DFT results

Within rev-vdW-DF2, CH2N(CH)CH2* → CH2NCH2* + CH* on Pt(111) is found to have a C-N distance in the transition state (breaking bond) of 2.18 Å, a magnitude of the transition state's imaginary frequency (rigid slab) of 265 cm-1, a net Bader charge on the adsorbate in the transition state of -0.01 e and a zero-point correction to the forward barrier of -0.09 eV.